Calculated properties

* hydroxylated m-HfO$_2$($\bar{1}$11) with terminal and bridging OH coverages of 2.3 and 2.3 nm⁻², C atom (in C6H17HfN2O; bonded to 3 H and N; one of 2 alike) of the adsorbed product of the step O-Hf(NEtMe)3* + H2O → O-Hf(NEtMe)2(OH)* + HNEtMe (earlier: Hf(NEtMe)4 binds at O-H and loses NEtMe as HNEtMe), coverage 0.76 per nm²: r2SCAN+rVV10 (remark: the product may have lower forms) shortest bond length C-H 1.09 Å, longest bond length C-H 1.10 Å, bond length C-N 1.45 Å, height above the adsorbate-free surface's top heavy atom 3.8 Å
* bare Mo(110) surface, C atom (bonded to 3 H and C) of intact adsorbed BuOH, coverage 0.89 per nm²: r2SCAN+rVV10 shortest bond length C-H 1.09 Å, longest bond length C-H 1.10 Å, bond length C-C 1.52 Å, height above the adsorbate-free surface's top heavy atom 3.8 Å
* bare Pt(111) surface, C atom (in C3H9Si; bonded to 3 H and Si; one of 3 alike) of reacted SiMe3Cl (split into C3H9Si (on Pt) and Cl (on Pt)), coverage 0.94 per nm²: r2SCAN+rVV10 (remark: other products may be lower) shortest bond length C-H 1.09 Å, longest bond length C-H 1.10 Å, bond length C-Si 1.87 Å, height above the adsorbate-free surface's top heavy atom 3.2 Å
* Si(100)-(2×1), with one OH and one H on each dimer, and every OH on the same side of the row, C atom (in a molecule with no bond to the surface; bonded to 3 H and O) of intact adsorbed MeOH, coverage 0.85 per nm²: r2SCAN+rVV10 shortest bond length C-H 1.09 Å, longest bond length C-H 1.10 Å, bond length C-O 1.43 Å, height above the adsorbate-free surface's top heavy atom 1.2 Å
* bare W(110) surface, C atom (in C8H8O2Ru; bonded to 2 H and 2 C; one of 2 alike) of reacted tricarbonyl(1,3-cyclohexadiene)ruthenium (split into C8H8O2Ru (on W) and CO (on W)), coverage 0.88 per nm²: r2SCAN+rVV10 (remark: other products may be lower) shortest bond length C-H 1.09 Å, longest bond length C-H 1.10 Å, shortest bond length C-C 1.51 Å, longest bond length C-C 1.53 Å, height above the adsorbate-free surface's top heavy atom 4.7 Å
* bare TiN(100), C atom (bonded to 3 H and N; one of 6 alike) of intact adsorbed ZrCp(NMe2)3, coverage 0.86 per nm²: r2SCAN+rVV10 shortest bond length C-H 1.09 Å, longest bond length C-H 1.11 Å, bond length C-N 1.46 Å, height above the adsorbate-free surface's top heavy atom 2.7 Å
* gaseous (tert-butylimido)tris(diethylamido)niobium (Nb(NtBu)(NEt2)3), C atom (bonded to 2 H, N and C; one of 6 alike), isolated molecule: r2SCAN+rVV10 shortest bond length C-H 1.09 Å, longest bond length C-H 1.10 Å, bond length C-N 1.46 Å, bond length C-C 1.53 Å
* (2×2)-O_hcp/Ru(0001) at θ_O = 0.25, C atom (bonded to 3 H, and to 3 Ru of the surface) of intact adsorbed CH3, coverage 0.99 per nm²: r2SCAN+rVV10 shortest bond length C-H 1.10 Å, longest bond length C-H 1.14 Å, shortest bond length C-Ru (to the surface) 2.29 Å, longest bond length C-Ru (to the surface) 2.34 Å, height above the adsorbate-free surface's top heavy atom 0.6 Å
* bare Cu(111), C atom (in C2H5S; bonded to 2 H, C and S) of the adsorbed product of the step EtSH → SEt* + H* (EtSH dissociates at a bond to H), coverage 1.14 per nm²: r2SCAN+rVV10 (remark: the product may have lower forms) shortest bond length C-H 1.09 Å, longest bond length C-H 1.10 Å, bond length C-C 1.51 Å, bond length C-S 1.86 Å, height above the adsorbate-free surface's top heavy atom 3.0 Å
* ($\bar{1}$11)-oriented monoclinic ZrO$_2$ after surface hydroxylation (4.5 × 10¹⁴ OH/cm² in bridging sites), C atom (in C9H17N2Zr; bonded to 3 H and N; one of 4 alike) of the adsorbed product of the step O-H* + ZrCp(NMe2)3 → O-Zr(C5H5)(NMe2)2* + HNMe2, coverage 0.75 per nm²: r2SCAN+rVV10 (remark: the product may have lower forms) shortest bond length C-H 1.09 Å, longest bond length C-H 1.10 Å, bond length C-N 1.46 Å, height above the adsorbate-free surface's top heavy atom 1.6 Å
* amorphous InGaZnO$_4$ with 6.9 OH groups/nm², C atom (bonded to 3 H and Ga; one of 3 alike) of intact adsorbed GaMe3, coverage 0.86 per nm²: r2SCAN+rVV10 (remark: one small patch, and a learned potential made the glass; the surface is metastable, as it has a lower form; at best metastable, as a reacted form is lower) shortest bond length C-H 1.09 Å, longest bond length C-H 1.10 Å, bond length C-Ga 1.99 Å, height above the adsorbate-free surface's top heavy atom 1.1 Å
* bare, unpassivated (0001) surface of the α polymorph of Al$_2$O$_3$, C atom (in C2H5; bonded to 3 H and C) of reacted GaEt3 (split into C4H10Ga (on Al and O) and C2H5 (on Al)), coverage 0.73 per nm²: r2SCAN+rVV10 (remark: other products may be lower) shortest bond length C-H 1.09 Å, longest bond length C-H 1.10 Å, bond length C-C 1.54 Å, height above the adsorbate-free surface's top heavy atom 2.9 Å
* α-cristobalite SiO$_2$(101) with 4.9 Q³ silanols/nm², C atom (in C6H19HfN4; bonded to 3 H and N; one of 2 alike) of the adsorbed product of the step O-Hf(NEtMe)3* + N2H4 → O-Hf(NEtMe)2(NHNH2)* + HNEtMe (earlier: Hf(NEtMe)4 binds at O-H and loses NEtMe as HNEtMe), coverage 0.61 per nm²: r2SCAN+rVV10 (remark: the product may have lower forms) shortest bond length C-H 1.09 Å, longest bond length C-H 1.10 Å, bond length C-N 1.45 Å, height above the adsorbate-free surface's top heavy atom 4.0 Å
* hydroxylated anatase TiO$_2$(001) surface (4.7 terminal OH/nm²), C atom (in C8H25HfN4; bonded to 3 H and N; one of 8 alike) of reacted Hf(NMe2)4 (turned into C8H25HfN4 (with H from the slab, on O and Ti)), coverage 0.78 per nm²: r2SCAN+rVV10 (remark: the real surface's full reconstruction is left out; other products may be lower) shortest bond length C-H 1.09 Å, longest bond length C-H 1.10 Å, bond length C-N 1.45 Å, height above the adsorbate-free surface's top heavy atom 1.5 Å
* a-Si$_3$N$_4$ surface at coverages of 4.3 nm⁻² for NH$_2$ and 4.3 nm⁻² for NH, C atom (bonded to 3 H and C; one of 3 alike) of intact adsorbed GaEt3, coverage 0.86 per nm²: r2SCAN+rVV10 (remark: one small patch, and a learned potential made the glass; the surface is metastable, as it has a lower form) shortest bond length C-H 1.09 Å, longest bond length C-H 1.10 Å, bond length C-C 1.53 Å, height above the adsorbate-free surface's top heavy atom 2.4 Å
* bare w-ZnO(10$\bar{1}$0), C atom (in C3H9Si; bonded to 3 H and Si; one of 3 alike) of the adsorbed product of the step SiMe3(NMe2) → SiMe3* + NMe2*, coverage 0.75 per nm²: r2SCAN+rVV10 (remark: the product may have lower forms) shortest bond length C-H 1.09 Å, longest bond length C-H 1.10 Å, bond length C-Si 1.88 Å, height above the adsorbate-free surface's top heavy atom 2.3 Å